DFT results

Within r2SCAN on r2SCAN+rVV10 geometries, a surface Ru atom (bonded to 2 H and 9 Ru, and to Cl of the adsorbate; level with the adsorbate-free surface's top heavy atom) beside reacted ClF3 (split into ClF2 (on Ru) and F (on Ru)) on H/Ru(0001) (1 ML, fcc hollow) (at a coverage of 0.99/nm²) (remark: other products may be lower) is found to have an initial-state Bader charge of Ru (no core hole) of 0.23 e and a Bader charge on Ru in the core-hole state, including the charge of the hole of -0.08 e.
Within r2SCAN+rVV10, an individual molybdenum adatom on a two-monolayer pseudomorphic rhodium film on Ir(111) (remark: this method missed its lab check on metal adatoms; the program warned about an electronic state; the slab's magnetism may be an artefact; the added element's arrangement is assumed) is found to have an E_ads (vs. isolated atom, negative = bound) of -4.965 eV.
a shorted capacitor of polar (Pca21) Hf0.5Zr0.5O2 (001) between Mo(110) electrodes (8 cation planes thick, ordered alloy, bcc Mo strained to fit the film, abrupt single-domain model, polarization counted from cubic fluorite, polarized from bottom to top, with one O vacancy in the outermost layer at the bottom interface, one per 79 Å², neutral cell) was studied in PBEsol with a finer k-mesh on r2SCAN+rVV10 geometries (remark: not checked against measurements), where its uncorrected energy cost of creating a vacancy, taking O2 at 0 K as the reference state equals 4.19 eV.
Within r²SCAN, AlN (wurtzite, P6_3mc) (-3% biaxial strain in the (0001) plane of the film) (remark: the same calculation in r2SCAN+rVV10 missed its lab check) is found to have an ε∞ (E ⊥ c) of 4.11 and an ε∞ (E ∥ c) of 4.37.
Within r²SCAN, the N-Ga pair (N_{O}–Ga_{Zn}) in zinc oxide (q = 0) (remark: such values missed their lab check) is found to have an average change in oxygen 1s binding energy from its perfect-crystal value for 3 atoms 2.4 Å from the defect center (initial-state approximation) of 0.44 eV, an O 1s binding energy shift relative to defect-free bulk in the initial-state approximation (single atom 3.1 Å from the defect centre) of -0.09 eV and an average change in oxygen 1s binding energy from its perfect-crystal value for 2 atoms 3.4 Å from the defect center (initial-state approximation) of -0.12 eV.
dissociative electron ionisation of an isolated SiS molecule (products: Si, S⁺, 2 e⁻) was studied in ωB97M-V//ωB97X-D3(BJ) (remark: not checked against measurements), where its 0 K thermochemical threshold energy equals 16.77 eV.
Al0.75Sc0.25N (wurtzite), Zn content 4.17% and Zr content 4.17% of cation sites (0 GPa, Al32Sc12Zr2Zn2N48 quasirandom supercell, single configuration) was studied in r2SCAN+rVV10 (remark: this method missed its lab check), where its ε∞ (E ⊥ c) equals 5.03 and its ε∞ (E ∥ c) equals 5.28.
Within optB88-vdW//r2SCAN+rVV10, the reaction MoCl5 → MoCl5* (between the inhibitors) at a full inhibitor layer of benzotriazole (bound by benzotriazole → C6H4N3* + ½ H2; 5.0 per nm²), less one molecule per cell, on clean TiN (100) facet (1.78 nm² surface unit cell) (remark: not checked against measurements; the top may be a constrained point on the way into the layer) is found to have an apparent activation energy relative to the separated reactants of 0.37 eV.
Within DD-r2SCAN, Co substituting for In in c-indium oxide (lowest-energy configuration for each charge state) (remark: the supercell may bias an open shell's anisotropy; not checked against measurements) is found to have a minimum eigenvalue of the elastic dipole tensor P(q = +1), electron chemical potential at the VBM (positive for a defect that expands the host) of -14.7 eV, a second-largest principal value of the elastic dipole tensor Pij at q = +1 with the Fermi level at the valence band edge (positive sign for expansion) of -14.7 eV and an elastic dipole tensor, max. principal value (q = +1, EF at VBM, > 0 for expansion) of -11.1 eV.
gaseous ReI4⁺ (triplet, cation of: rhenium tetraiodide) was studied in B2GP-PLYP-D3(BJ)//ωB97X-D3(BJ) (remark: the singlet is spin-contaminated, so the true gap is probably about twice this), where its singlet–triplet electronic energy gap (ES − ET) equals 0.18 eV.
Within LAK on r2SCAN geometries, an In atom (bonded to 5 O; 3.66 Å from the defect) at interstitial H (charge +1; as a hydroxyl; nearest metals Ga at 2.6 Å, In at 2.8 Å, Ga at 2.9 Å, Zn at 3.0 Å and Zn at 3.4 Å) in amorphous InGaZnO4 of low density (4.75 g/cm³) (remark: such values missed their lab check, which had only other elements; a learned potential made the glass) is found to have a quadrupole coupling constant C_Q of ¹¹⁵In of 234 MHz.
The reaction C6H9* + H2O → hexyne + OH* at a full inhibitor layer of 3-hexyne (bound by hexyne → C6H9* + ½ H2; 3.4 per nm²) on clean (110) facet of W (lateral cell area 1.48 nm², under 10 Pa of gas) was studied in transition-state theory on rev-vdW-DF2//r2SCAN+rVV10 (remark: r2SCAN+rVV10 missed its lab check on layers' densities and losses), where its Arrhenius activation energy Ea with the adsorbed state as initial state, T = 250 °C equals 0.07 eV, its lg(k/s⁻¹) for the reaction starting from the adsorbed state, 250 °C equals 11.7, its log10 of the reverse rate constant in s⁻¹ at 250 °C equals 5.0, its Ea for desorption of the gaseous product (Arrhenius, 250 °C) equals 3.05 eV, its 250 °C desorption rate constant of the gaseous product, as log10(k/s⁻¹) equals -9.0 and its log10 of the reaction probability at 250 °C equals -17.3.
Within DD-RSH-CAM, the Ni interstitial in gallium arsenide is found to have a Ni–As nearest-neighbour bond length for charge +2 of 2.48 angstrom and a Ni–As nearest-neighbour bond length for charge +1 of 2.40 angstrom.
Within RPBE at r2SCAN's lattice, B substituting for Si in hafnon (hafnium silicate) (Q = -1 e, point symmetry -42m (D2d)) is found to have an average distance between the defect B atom and 4 neighboring O atoms of 1.509 angstrom.
An O atom (in C2F3O2; bonded to C, and to Si of the surface) of the adsorbed product of the step OH* + CF3COOH → O2CCF3* + H2O on amorphous SiO2 with a surface OH density of 4.1 nm⁻² (at a coverage of 0.69/nm²) was studied in r2SCAN ΔSCF on r2SCAN+rVV10 geometries (remark: not checked against measurements; one small patch, and a learned potential made the glass; the surface is metastable, as it has a lower form; the product may have lower forms), where its O 1s binding energy minus that of O bonded to C in gaseous CF3COOH equals 0.35 eV, its O 1s XPS shift due to initial-state effects, relative to C-bound O in CF3COOH vapor equals 1.40 eV and its final-state term of ΔBE(O 1s) vs. gas-phase CF3COOH (reference O bonded to C) equals -1.05 eV.
A Si atom (bonded to 2 O at 1.62 to 1.63 Å, 1 N at 1.72 Å and 1 S at 2.12 Å; bonded to the added S; 5.2 Å into the amorphous Si4O5N2 from the interface) at an N dangling bond (backed by two Si) with S in place of the N (charge 0; 4.8 Å into the amorphous Si4O5N2 from the interface) in a stack of Si4O5N2 on Si(001) was studied in HSE06 ΔSCF (remark: atoms' shifts narrowly missed their lab check; one small model of the interface; the frozen core made Si's shifts 12% too large in test molecules), where its ΔEB(Si 2p) relative to the same atom in the defect-free system equals 0.05 eV.
the InI3 adsorption complex on clean Cu(111) (undissociated, 1.14 molecules/nm²) was studied in r2SCAN+rVV10 (remark: partly dissociated, with a bond stretched by over 18%; at best metastable, as a reacted form is lower in r2SCAN+rVV10), where its energy cost of deforming the surface to its adsorbed geometry equals 0.05 eV, its distortion energy of the adsorbate, E_dist,ads equals 3.00 eV, its interaction energy of the deformed adsorbate and surface equals -6.43 eV, its change in nonlocal dispersion energy on adsorption equals -0.81 eV, its ΔZPE_ads equals 0.00 eV and its highest harmonic wavenumber of the adsorbate equals 106 cm^-1.
Within rev-vdW-DF2, an interstitial O atom in the subsurface layers of the Al/Ir-terminated IrAl(110) slab (weakest-bound O at 9.8 atoms/nm² (5/cell), most stable site at 2.15–4.3 Å depth, others still adsorbed) (remark: a whole plane shifted sideways, so it may depend on the slab's size; metastable, as a structure with a displaced host atom lies lower) is found to have a h_O above the clean-surface top atomic plane of -3.21 angstrom, a closest oxygen–aluminum contact distance of 1.85 angstrom, a closest oxygen–iridium contact distance of 2.05 angstrom, a r(O···O) to the closest other O in the layer of 4.60 angstrom and an AIM atomic charge q_O of -1.41 e.
Within harmonic transition-state theory on r2SCAN+rVV10//rev-vdW-DF2, the reaction Hf(N(CH3)2)2(NH2)* → Hf(N(CH3)2)2* + NH2* on Hf/N-terminated HfN(100) (remark: the same calculation in rev-vdW-DF2 missed its lab check on barriers; the program warned about an electronic state) is found to have a log10 kf(200 °C) in s⁻¹ of 4.1, a log10 kf(300 °C) in s⁻¹ of 5.8, a log10 kf(400 °C) in s⁻¹ of 6.9 and a log10 kb (s⁻¹ per site, unit coverages) at 300 °C of 8.3.
the reaction Mo(CH2CHCH2)Cp(CO)2* → Mo(CH2CHCH)Cp(CO)2* + H* on Mo(110) precovered with 2.9 CH2CHCH2 per nm² (1.75 nm² cell) was studied in r2SCAN+rVV10//rev-vdW-DF2 (remark: the same calculation in rev-vdW-DF2 missed its lab check on clean surfaces' barriers; the layer rearranges into a higher form than its reference, and a lower one may exist; the search may have missed a lower arrangement of the layer; only an estimate, as no saddle converged), where its transition-state energy relative to the gas-phase reactant equals -2.56 eV and its ETS(covered) − ETS(clean), both relative to the gas phase equals 2.28 eV.
Within r2SCAN-D4//ωB97X-D3(BJ), the dissociative attachment process e + IrOCl3 → Cl⁻ + IrOCl2 in the gas phase (remark: not checked against measurements) is found to have a 0 K thermochemical threshold energy of -1.32 eV.
Within ωB97X-D3(BJ), gaseous Mo(CO)4(PMe3)⁺ (doublet, cation of: tetracarbonyl(trimethylphosphine)molybdenum) is found to have a largest angle subtended at Mo by C and P of 175 °.
Within LAK ΔSCF on r2SCAN geometries, an O atom (neighbours Ga at 1.84 Å (which has 4 O), Zn at 1.94 Å (3 O), In at 2.10 Å (6 O); 2.87 Å from the defect) at interstitial H (charge -1; as H on metal; nearest metals Zn at 1.6 Å, Zn at 1.7 Å, In at 2.6 Å, Ga at 2.9 Å and Zn at 3.2 Å) in amorphous In-Ga-Zn oxide (In:Ga:Zn = 2:1:1) (remark: not checked against measurements; a learned potential made the glass; usually not the lowest form at this charge; includes a lasting rearrangement of the glass; without the cell's charged background, about 0.2 eV higher per unit of positive charge) is found to have a XPS chemical shift ΔEb of the O 1s level relative to its mean in the defect-free film of -0.16 eV.
Within r2SCAN+rVV10//rev-vdW-DF2, the surface reaction CH2CC(ads) + O(ads) → CHCC(ads) + OH(ads) on Co(0001) (remark: the same calculation in rev-vdW-DF2 missed its lab check) is found to have an activation barrier with respect to the separately adsorbed reactants of 1.18 eV.